DFT results

| Compound | Symmetry | Theory | Shear modulus [GPa] | E [GPa] | Poisson's ratio | Density [g/cm³] | Bulk modulus B [GPa] | Universal anisotropy index A^U |
|---|---|---|---|---|---|---|---|---|
| ZrSe2Cl12 | Fdd2 | r²SCAN+rVV10 | 8.0 | 20.1 | 0.25 | 2.83 | 13.4 | 0.54 |
| Mg3AgGa2 | P4/mmm | r²SCAN | 19.9 | 53.7 | 0.35 | 4.80 | 58.8 | 1.8 |
| Y5TaN6 | C2/m | r²SCAN | 142 | 343 | 0.20 | 7.20 | 194 | 0.02 |
| Ca2CuF6 | Cmce | r²SCAN | 40.8 | 106 | 0.30 | 3.71 | 85.6 | 0.16 |
| Ta4ZnGaC2 | P-6m2 | r²SCAN | 115 | 289 | 0.26 | 12.9 | 201 | 0.09 |
| YCo4Si | P-6m2 | r²SCAN | 66.8 | 174 | 0.30 | 7.08 | 147 | 0.16 |
| LaAu3Al3 | Pmmn | r²SCAN | 35.8 | 96.6 | 0.35 | 9.88 | 105 | 1.1 |
| BaHfP2 | R-3m | r²SCAN | 48.6 | 120 | 0.24 | 6.38 | 76.2 | 0.95 |
| CaMgSnO4 | Imma | r²SCAN | 40.9 | 111 | 0.36 | 4.48 | 129 | 2.1 |
| BaCa6Mg2 | C2/m | r²SCAN | 8.9 | 23.1 | 0.29 | 1.94 | 18.6 | 3.7 |
| NiCo3F8 | P1 | r²SCAN+U | 19.2 | 53.4 | 0.39 | 3.94 | 82.6 | 3.9 |
| CaCu3Ga2Nb2O12 | Pn-3 | r²SCAN | 109 | 280 | 0.29 | 5.99 | 217 | 0.03 |
| Eu2Co12P7 | P-6 | r²SCAN | 108 | 270 | 0.25 | 8.04 | 183 | 0.05 |
| Ca2IrPd3Ga4 | P-4m2 | r²SCAN | 27.0 | 74.6 | 0.38 | 7.79 | 104 | 0.41 |
| C5H11N2O5P | P-1 | r²SCAN+rVV10 | 7.1 | 19.1 | 0.35 | 1.63 | 18.7 | 2.9 |
| Sr2AuGe | P2_1/m | r²SCAN | 21.6 | 55.2 | 0.28 | 6.26 | 40.9 | 0.12 |